Calculated properties

When the transition state for diffusion of C into the W(100) surface (1.2 C atoms/nm², between its most stable site up to 2.15 Å deep and that 2.15 to 4.3 Å deep) is calculated with rev-vdW-DF2, the perpendicular height of carbon measured from the outermost atoms of the clean surface is -4.55 Å, the nearest-neighbor C–W distance is 1.99 Å and the Bader charge on C is -1.36 e. When one carbon atom incorporated on the titanium sublattice of TiSi at 3.1 Å below the Si/Ti-terminated (210) face (axis convention b < c < a, C does not stay on the substitutional site) is calculated with rev-vdW-DF2, the perpendicular height of carbon measured from the outermost atoms of the clean surface is -1.90 Å, the C displacement from the ideal lattice site is 1.73 Å, the nearest-neighbor C–Si distance is 1.92 Å, the nearest-neighbor C–Ti distance is 2.04 Å, the Bader charge on C is -1.91 e and the maximum displacement of the host atoms is 0.29 Å.